First-principles data

| compound | space group | case | method | remark | result | experimental value |
|---|---|---|---|---|---|---|
| orthorhombic BaEr₂CoO₅ | Immm | - | r2SCAN+U | - | formation energy -3.19 eV/atom | - |
| tetragonal Mn₂Ni₅Ge | P4/mmm | - | DFT-r2SCAN | - | largest atomic moment 3.60 μB; magnetisation 0.04 T; size of the spin polarisation at Fermi level 16 %; lead of parallel spins over the best other order -156 meV per magnetic atom | - |
| tetragonal CaSn₄Te₅ | I4/mmm | - | r2SCAN+rVV10 | - | density 6.00 g/cm³; energy above competing phases 10 meV/atom; cohesive energy 3.46 eV/atom | - |
| rhombohedral MgTiN₂ | R3̄m | - | G0W0 with the Wannier-Mott model (from r2SCAN) | estimated for the indirect exciton, with the direct one at 2.47 eV, and with the binding by the Wannier-Mott model | calculated optical gap by G0W0 and the Bethe-Salpeter equation 1.29 eV | - |
| Cu7In8GeTe16 | I-4 | no spin | HSEsol | - | calculated band gap 0.00 eV | - |
| Li5Ni2CoMn2O10 | P1 | - | r2SCAN+U+rVV10 | - | largest atomic moment 2.65 μB; magnetisation 0.00 T; lead of parallel spins over the best other order -14 meV per magnetic atom | - |
| tetragonal Fe₃Ni₄ | I4/mmm | - | DFT-r2SCAN | - | largest atomic moment 3.10 μB; magnetisation 1.69 T; size of the spin polarisation at Fermi level 62 %; lead of parallel spins over the best other order 8 meV per magnetic atom | - |
| orthorhombic BiGaSe₃ | Ama2 | - | G0W0@r2SCAN (with r2SCAN's spin-orbit coupling added) | - | calculated least direct gap by G0W0 with spin-orbit coupling 1.79 eV; calculated excess of the least direct gap over the band gap by G0W0 with spin-orbit coupling 0.09 eV | - |
| rhombohedral Zn₂SiO₄ | R3̄ | - | r2SCANh | - | formation energy -2.30 eV/atom | formation enthalpy -1636.7 kJ/mol (298 K) |
| tetragonal SrNiSi₃ | I4mm | - | DFT-r2SCAN | - | formation energy -0.45 eV/atom | - |
| AgCuIn2S4 | I-4 | - | r2SCAN+rVV10 | - | net magnetic moment 0.00 μB/atom | - |
| Ba2Cu2HfSe5 | C2/m | - | r2SCAN+rVV10 | - | bulk modulus 54 GPa | - |